When the band of the antisymmetric Si-O stretch of O bonded to two Si (one mode per cell) at the reacting site before the step O-SiMe3* + MgCp2 → O-Mg(C5H5)* + Si(C5H5)Me3 (earlier: SiMe3(NMe2) binds at O-H and loses NMe2 as HNMe2) on hydroxylated (101) face of α-cristobalite SiO2 with 4.9 OH nm⁻² present as single silanols (cell area 1.6 nm²) is calculated with DFT (PBEsol), the mean bond length ⟨r⟩ of the stretching bonds is 1.637 Å.